Simulation summary

## antiperovskite Fe3NiN
r²SCAN results
volume per atom: 11 Å3/atom

## BaAg2SnS3Te (P1)
SevenNet-l3i5+D3(BJ) (machine-learned potential) results
volume per atom: 26 Å3/atom